monoclinic rubidium cobalt sulfide (RbCo5S8) [#12]
functional: r²SCAN
computed energy band gap: 0.48 eV

rhombohedral Pd3SbO8 [#166]
functional: r²SCAN
density of electronic states at ε_F: 0.29 per eV per atom